compound	system	theory	remark	specific resistance added to the clean boundary's [fΩ m²]	specific resistance [fΩ m²]	mean electron reflection probability [%]	Landauer conductance per area [×10¹⁵ S/m²]
Ru-doped Σ5 (001) twist grain boundary of fcc Ir	substitutional at Ir site, 1.35 solute atoms/nm²	r²SCAN + Landauer transport	this method missed its lab check on pure metals' clean boundaries; may not be converged	0.015	0.619	55.6	0.8992
Mn substituting for Al at the Σ5 (310)[001] symmetric tilt grain boundary in θ-CuAl2	solute concentration per unit boundary area: 1.1 nm⁻²	r²SCAN + Landauer transport	this method missed its lab check on pure metals' clean boundaries; may include another fault beside the boundary; what a magnetic solute adds depends strongly on the functional; may not be converged	0.070	0.573	34.7	0.6052
Mo at the Σ9 (114)[1$\bar{1}$0] symmetric tilt grain boundary in bcc W	substitutional at W site, 2.35 solute atoms/nm²	r²SCAN + Landauer transport	this method missed its lab check on pure metals' clean boundaries; may not be converged	0	1.33	53.6	0.4036
Mn at the Σ7 (321)[-111] symmetric tilt grain boundary in bcc Mo	substituting for Mo, 2.69 solute atoms per nm²	r²SCAN + Landauer transport	this method missed its lab check on pure metals' clean boundaries; the solute changed the boundary's structure; the functionals differ widely on the added resistance; what a magnetic solute adds depends strongly on the functional; the functionals differ on the solute's moment; may not be converged	0.178	0.945	52.9	0.5602
Mo solute at the Σ9 (221)[1$\bar{1}$0] STGB in fcc Rh	substitutional at Rh site, 4.62 solute atoms/nm²	PBEsol + Landauer transport	the same calculation in r2SCAN missed its lab check on pure metals' clean boundaries; may not be converged	0.199	0.607	57.6	0.9501